DFT results

formula; symmetry; functional; remark; E_form [eV/atom]
Bi3SbS2Se4; Pm, monoclinic; PET-OMat-S+D3(BJ) (machine-learned potential); -; -0.38
Fe9AlGa2; P-3m1, trigonal; r²SCAN; -; -0.14
SrLaCoH6; F-43m, cubic; rMS-RPBEl; doubtful: it includes the strain energy of another functional's geometry; -0.41
CaBiO3; R-3, rhombohedral; HSE06; -; -1.82